Simulation summary

| compound | symmetry | case | theory | result |
|---|---|---|---|---|
| tetragonal VGeP | #129 | on the lattice of TaGeP | DFT (r2SCAN) | lowest optical phonon frequency at Γ (imaginary shown as negative) 77.79 cm⁻¹ |
| monoclinic GdTaO₄ (gadolinium orthotantalate) | #13 | -1% biaxial strain in the (001) plane | PBEsol+SOC | max. atomic spin moment m_s 6.741 μ_B; maximum magnitude of the site-projected orbital moment 0.014 μ_B |
| Cs2AuAs | Cmcm | +0.75% biaxial strain in the (001) plane | AM05 | strain-induced change in total energy 0.355 meV atom⁻¹; average in-plane normal stress (+ tensile, − compressive) 0.222 GPa |
| Zr2N | R-3m | - | OFR2 | N(E) within ~0.2 eV of E_F 0.706 states/eV per atom; mean Fermi speed 3.927 10⁵ m/s |